Calculated properties

reduced-density amorphous InGaZnO<sub>4</sub> (ρ = 4.75 g cm⁻³), Ga atom (neighbours O at 1.79, 1.82, 1.85 and 1.95 Å; nearest metal Zn at 3.12 Å), non-defective cell, melt-quench realization 4 | r2SCAN ΔSCF (remark: not checked against measurements; a learned potential made the glass) | E<sub>B</sub>(Ga 2p) − ⟨E<sub>B</sub>(Ga 2p, defect-free film)⟩: 0.23 eV